Compound & Space group & Case & Functional & Remark & Bulk modulus [GPa] & expt. \\
\hline
zinc-blende CdSe & F-43m & - & DFT (r2SCAN) & - & 52 & CdSe (P63mc): bulk modulus 55 GPa \\
CrCo$_3$ & Pm$\bar{3}$m & - & PET-OMat-S (machine-learned potential) & - & 124 & - \\
Ta$_3$HfO$_8$ & I4/mmm & - & SevenNet-l3i5 (machine-learned potential) & doubtful: the cell's symmetry or starting geometry may have kept it from a lower structure & 251 & - \\
Y$_6$As$_5$S & C2/m & - & SevenNet-0 (machine-learned potential) & - & 77 & - \\
Na$_2$InAlS$_4$ & I$\bar{4}$ & - & DFT (r2SCAN) & - & 35 & - \\
ordered RuAl$_{1.5}$Ga$_{0.5}$ & C2 & - & DFT (r2SCAN) & - & 185 & - \\
Na$_2$ThP$_2$ & P$\bar{3}$m1 & - & HSEsol & - & 52 & - \\
SrBi$_2$S$_4$ & R$\bar{3}$m & using the CaBi$_2$S$_4$ cell parameters & r2SCAN+D3(BJ) & - & 53 & - \\
BaCa$_2$Cd & Cmcm & - & hybrid DFT (HSE06) & - & 17 & - \\
InCoGaF6 & C2 & - & DFT (r2SCAN) & - & 41 & - \\
B3NP2 & P3m1 & - & DFT (r2SCAN) & - & 200 & - \\
SrLaRu$_2$Pb$_2$ & P4mm & - & hybrid DFT (HSE06) & - & 55 & - \\